We ran r2SCAN meta-GGA on Ni2AgIn (Fm-3m) and found that its electronic density of states near the Fermi level (within about 0.2 eV) is 0.581 states/eV per atom and its average Fermi velocity is 5.510 10⁵ m/s. We ran r2SCAN meta-GGA on tetragonal RuIrCuPt (P4mm) and found that its electronic density of states near the Fermi level (within about 0.2 eV) is 0.672 states/eV per atom, its G_VRH is 141.2 GPa, its Young's modulus (Voigt–Reuss–Hill average) is 360.4 GPa, its C11 is 533.7 GPa, its C12 is 123.1 GPa and its C13 is 193.3 GPa. When cubic Mo3TiN4 (Pm-3m) (on the lattice of Hf3TiN4) is calculated with r2SCAN meta-GGA (remark: doubtful), the electronic density of states near the Fermi level (within about 0.2 eV) is 0.871 states/eV per atom. When AlB2-type TaB2 is calculated with DFT (PBE), the electronic density of states near the Fermi level (within about 0.2 eV) is 0.355 states/eV per atom and the average Fermi velocity is 8.455 10⁵ m/s. We ran DFT (PBEsol) on hexagonal MoC2 (P6/mmm) (on the lattice of MoB2) and found that its electronic density of states near the Fermi level (within about 0.2 eV) is 0.685 states/eV per atom and its average Fermi velocity is 6.238 10⁵ m/s. When AlB2-type NbB2 (P6/mmm) (+1% uniaxial strain along [11-20]) is calculated with r2SCAN meta-GGA, the electronic density of states near the Fermi level (within about 0.2 eV) is 0.332 states/eV per atom, the average Fermi velocity is 8.399 10⁵ m/s, the free-carrier plasma energy averaged over all directions is 8.514 eV, the direction-averaged ρλ is 6.228 10⁻¹⁶ Ω m², the energy relative to the unstrained structure is 1.488 meV atom⁻¹ and the σ_uniaxial (tensile > 0) is 5.163 GPa. We ran DFT-LDA on rock salt SiC and found that its electronic density of states near the Fermi level (within about 0.2 eV) is 0.137 states/eV per atom. When epsilon-TiH2 (I4/mmm) is calculated with DFT (PBE), the electronic density of states near the Fermi level (within about 0.2 eV) is 0.486 states/eV per atom.